According to r2SCAN+rVV10, the etch step (*O)2Si(OH)2 + H2O(g) + H2O(g) → (*O)Si(OH)3 + *OH + H2O(g) (H2O breaking the Si-O back bond, with a second H2O as the proton's relay) on α-quartz SiO2(0001) with 9.7 geminal silanols per nm² (1.44 nm² cell) has a change in outward dipole moment per cell after the reaction step and removal of any gaseous product, relative to the surface before the step of 0.06 e Å.

At the ωB97M-V//ωB97X-D3(BJ) level, the gas-phase dissociation Ag(MeCp)⁺ (rearranged) → Ag⁺ + MeCp (remark: not checked against measurements) shows a dissociation energy at 0 K of 1.91 eV.